Simulation summary

According to r2SCAN-D4//ωB97X-D3(BJ), the gas-phase dissociative electron attachment e⁻ + ZnEt(NMe2) → Zn(NMe2) + C2H5⁻ (remark: not checked against measurements) has a thermochemical threshold at 0 K of 3.17 eV. At the ωB97M-V//ωB97X-D3(BJ) level, the reaction RhI(g) + e⁻ → Rh⁺(g) + I⁻(g) + e⁻ (remark: not checked against measurements; an atom's spin-orbit lowering may be too small) shows a thermochemical threshold at 0 K of 6.92 eV. At the PBE0-D3(BJ)//ωB97X-D3(BJ) level, the gas-phase dissociative electron attachment e⁻ + CCl2I → CClI + Cl⁻ (remark: not checked against measurements) shows a thermochemical threshold at 0 K of -0.30 eV. At the B2GP-PLYP-D3(BJ)//ωB97X-D3(BJ) level, the capture of a free electron by vapor-phase ScCl3(OH2) with dissociation to ScCl3⁻ + H2O (remark: not checked against measurements) shows a thermochemical threshold at 0 K of -0.52 eV. According to PBE0-D3(BJ)//ωB97X-D3(BJ), the reaction SnH(NH2)(g) + e⁻ → SnH(g) + NH2⁺(g) + 2e⁻ (remark: not checked against measurements) has a thermochemical threshold at 0 K of 14.20 eV. According to B2GP-PLYP-D3(BJ)//ωB97X-D3(BJ), dissociative electron attachment to gas-phase CH2ClBr yielding CH2Cl⁻ + Br (remark: not checked against measurements) has a thermochemical threshold at 0 K of 2.08 eV. According to PBE0-D3(BJ)//ωB97X-D3(BJ), the gas-phase ion-pair formation e⁻ + TaF4(OtBu) → TaF3(OtBu)⁺ + F⁻ + e⁻ (remark: not checked against measurements) has a thermochemical threshold at 0 K of 9.01 eV. According to r2SCAN-D4//ωB97X-D3(BJ), the formation of the TaCl⁺/Cl⁻ ion pair in electron collisions with free TaCl2 molecules (remark: not checked against measurements; a ground state's spin is unsure) has a thermochemical threshold at 0 K of 9.04 eV.